* As on Al's site near the interface of Al2O3 on cation-terminated In0.5Ga0.5As(001), 3.2 Å into the amorphous Al2O3 from interface 1, the upper cation-terminated (001) face of In0.5Ga0.5As against Al2O3, at a site bonded to 4 O: HSE06 (remark: one site in one model; shallow levels aren't counted) stable charge across the gap of In0.5Ga0.5As 0.00 e